DFT results

Task: estimate the WC result for NaY2AgSe4 (P2/m) (-3% uniaxial strain along [010], other dimensions held).
Answer: theoretical energy band gap 1.26 eV

Q: What does DFT-HSE06 give for Mg4CdZnO6 (P-3m1) (uniaxial [0001] strain of -0.8%)?
A: The theoretical energy band gap is 3.93 eV.